Calculated properties

Ba2 Co1 Cu1 O6 (space group #164) by AM05 -> net magnetization 0.00 μ_B/atom
RhPb2 (space group I4/mcm), (101) surface, 4.4 Å film by r²SCAN -> calculated E_gap 0.00 eV [experimental value: bulk RhPb2 (C16, I4/mcm): band gap 0 eV (a metal, no gap)]
Bi2 O5 S1 (space group #39), Sn atom occupying a Bi lattice site (SnBi) (8-fold site), substitution level 1/8 by PBEsol+D3 (remark: doubtful: it includes the strain energy of another functional's geometry) -> substitution energy E_sub 0.52 eV
Al5 As2 P3(100) slab (space group #44), 5.9 Å slab by PBE+D3 (remark: doubtful: it includes the strain energy of another functional's geometry) -> E_surf 1.07 J m-2
Pt1 S2 Se2 Sn1 (space group #6), sheet, 2-layer by HSE06 (remark: doubtful) -> electron affinity χ 4.95 eV
Pb4 S1 Se2 Te1(110) slab (space group #99), 9.2 Å slab by PBE -> electron affinity χ 3.87 eV
CaWO₄ (calcium tungstate) (space group #88), (001) surface plane, 5.8 Å slab by PBE -> E_surf 0.38 J m-2
S1 Se1 Ti1 (space group #156) by r2SCAN+D3(BJ) -> volume per atom 20.4 Å³/atom
N4 Si2 Zr1 (space group #227) by revPBE (remark: doubtful: it includes the strain energy of another functional's geometry) -> formation enthalpy -0.92 eV per atom
Co4 Fe1(100) slab (space group #12), 10.7 Å slab by PBEsol -> E_surf 2.88 J m-2
ZrWAlC (space group P-6m2), neutral Zr vacancy, 32-atom cell, from the pure elements by r²SCAN (remark: doubtful: it includes the strain energy of another functional's geometry) -> formation energy 3.77 eV
RbLaO2 (space group R-3m), (11-20) surface, 5.6 Å film by PBE -> electron affinity χ 1.36 eV
AlGaMgO4 (space group R3m), (11-20) surface, 4.7 Å film by PBEsol -> ⟨dNN⟩ 1.828 Å, slab thickness between the outermost nuclei 4.654 Å, shortest nearest-neighbor distance 1.725 Å
C1 Ge2 Sn2(010) slab (space group #8), 3.9 Å slab by r²SCAN -> electron affinity χ 3.99 eV
Al1 As5 Ga2 In2(11-20) slab (space group #160), 4.2 Å slab by HSEsol -> electron affinity χ 3.48 eV
O6 Re1 W1 (space group #123), neutral Re vacancy defect (VRe), 32-atom supercell, referenced to the pure elements by PET-OMAD-S (machine-learned potential) -> formation energy 12.71 eV
Hf2 O5 Rb2 (space group #123), neutral Rb vacancy defect (VRb) (8-fold site), simulation box of 36 atoms by PBE -> mean radial shift ⟨Δr⟩ of the defect's first neighbours (negative if inward) 0.075 Å, largest displacement magnitude among host-lattice atoms 0.084 Å
Co3 Ge2 Hf2 Si1 Ti1 (space group #6) by MACE-MPA-0 (machine-learned potential) -> formation enthalpy -0.68 eV per atom
rock-salt lead telluride(001) slab (space group #225), 9.7 Å slab by r²SCAN -> ionization potential (IP) 4.57 eV [experimental value: PbTe (Fm-3m): ionisation energy 5 eV (sum of gap and electron affinity)]
L11 NiCu (space group #166) by PBEsol (remark: doubtful) -> electronic DOS in a window of about ±0.2 eV centered on the Fermi energy 0.855 states/eV per atom
BiSeI (bismuth selenoiodide) (space group #62), neutral Bi vacancy defect (VBi), simulation box of 24 atoms by PBE+D3(BJ) -> total spin moment per cell 0.998 μB, highest spin magnetic moment among all atomic sites 0.260 μB
Co6 Cu1(11-20) slab (space group #166), 6.1 Å slab by EAM (force field) -> E_surf 2.19 J m-2
rutile ruthenium dioxide by PBE -> electronic DOS in a window of about ±0.2 eV centered on the Fermi energy 0.559 states/eV per atom
orthorhombic platinum silicide(001) slab, 6.0 Å slab by LDA -> electronic DOS in a window of about ±0.2 eV centered on the Fermi energy 0.547 states/eV per atom